Simulation summary

| crystal | case | theory | remark | dissociation energy D_0 [eV] |
|---|---|---|---|---|
| the gas-phase dissociation Si(SiH3)⁻ → Si + SiH3⁻ | - | ωB97M-V//ωB97X-D3(BJ) | not checked against measurements | 2.74 |
| gas-phase dissociation PbMe⁺ → Pb + CH3⁺ | - | ωB97M-V//ωB97X-D3(BJ) | not checked against measurements; an atom's spin-orbit lowering may be too small | 4.62 |
| O loss from RhOBr2⁺ to give RhBr2⁺ in the gas phase | - | ωB97M-V//ωB97X-D3(BJ) | not checked against measurements; unsure, as CCSD(T) disagrees; a ground state's spin is unsure | 2.77 |
| WO2⁺ + OH dissociation channel of isolated WO2(OH)⁺ | - | ωB97M-V//ωB97X-D3(BJ) | not checked against measurements | 4.94 |
| gas-phase dissociation IrMeCl3⁺ → IrMeCl2 + Cl⁺ | - | ωB97M-V//ωB97X-D3(BJ) | not checked against measurements | 6.35 |
| the gas-phase dissociation TiCp(NMe2)⁻ → TiCp + NMe2⁻ | - | ωB97M-V//ωB97X-D3(BJ) | not checked against measurements; a ground state's spin is unsure; more diffuse functions might bind the anion more | 3.22 |
| the gas-phase dissociation MgI(NH2)⁻ → MgI + NH2⁻ | - | ωB97M-V//ωB97X-D3(BJ) | not checked against measurements | 3.57 |
| the gas-phase dissociation GeF(OH)2⁻ → GeF(OH)⁻ + OH | - | ωB97M-V//ωB97X-D3(BJ) | not checked against measurements | 4.47 |
| gas-phase dissociation NtBu⁺ (rearranged) → (CH3)2CN + CH3⁺ | parent molecule: tert-butylnitrene | ωB97M-V//ωB97X-D3(BJ) | not checked against measurements | 4.49 |
| loss of neutral CO from FeF(CO)4⁻ to form FeF(CO)3⁻ in the gas phase | - | ωB97M-V//ωB97X-D3(BJ) | not checked against measurements; the double hybrid and the other functionals disagree; spin-contaminated | 0.54 |
| cleavage of free HfCl2(NH2)⁺ into HfCl(NH2) and Cl with the charge retained on the Cl fragment | - | ωB97M-V//ωB97X-D3(BJ) | not checked against measurements; the spin-orbit correction may lower a closed shell slightly too much | 11.03 |
| anion dissociation (SiFClBrI⁻ → SiClBrI + F⁻, gas phase) | - | ωB97M-V//ωB97X-D3(BJ) | not checked against measurements | 4.32 |